DFT results

monoclinic TmCuW$_{2}$O$_{8}$ (space group P2/c, #13) was studied in DFT-HSE06 (remark: 4f levels left out), where its calculated band gap equals 2.04 eV.
tetragonal Sc$_{2}$Mg$_{3}$Ru (space group P4/mmm, #123) was studied in r2SCAN+rVV10, where its calculated band gap equals 0.00 eV.
orthorhombic Ca$_{2}$HfO$_{4}$ (space group Pbam, #55) (start: r²SCAN) was studied in GW (G0W0@r2SCAN), where its calculated band gap equals 6.27 eV.
Within DFT-r2SCAN, tetragonal BaNd$_{2}$Cr$_{2}$O$_{7}$ (space group I4/mmm, #139) (remark: 4f levels left out) is found to have a calculated band gap of 2.55 eV.
Within DFT-r2SCAN, tetragonal TiCu$_{2}$P (space group I4$_{1}$/amd, #141) is found to have a calculated band gap of 0.00 eV.
Fe2(C2O4)(HPO4)2·2H2O (space group P-1) was studied in r2SCAN+rVV10, where its calculated band gap equals 2.30 eV.
Within DFT-r2SCAN, triclinic KNa$_{2}$P$_{3}$O$_{9}$ (space group P$\bar{1}$, #2) is found to have a calculated band gap of 6.03 eV.
AuPd<sub>5</sub>Te (space group P4/mmm) was studied in DFT-r2SCAN, where its calculated band gap equals 0.00 eV.